Computed values

Task: estimate the DFT-PBEsol result for a freestanding sheet of UNI.
Answer: mean in-plane Young's modulus of the sheet 136.9 N/m

Q: What does MACE-MPA-0+D3(BJ) (machine-learned potential) give for a freestanding sheet of NpSeO₅?
A: The mean in-plane Young's modulus of the sheet is 23.24 N/m.

Q: What does SevenNet-0 (machine-learned potential) give for a freestanding sheet of Al₂TeSe?
A: The mean in-plane Young's modulus of the sheet is 45.54 N/m.

Task: estimate the SevenNet-0 (machine-learned potential) result for a freestanding sheet of Ga₂TeSe.
Answer: mean in-plane Young's modulus of the sheet 34.89 N/m

Q: What does GFN1-xTB (tight binding) give for a freestanding sheet of AlB₃N₂P₂?
A: The mean in-plane Young's modulus of the sheet is 135.6 N/m.

Q: What does DFT-PBEsol give for a freestanding sheet of ScSbSeTe₂?
A: The mean in-plane Young's modulus of the sheet is 61.99 N/m.

Task: estimate the rev-vdW-DF2 result for a freestanding sheet of ZrS₂ (zirconium disulfide).
Answer: mean in-plane Young's modulus of the sheet 76.97 N/m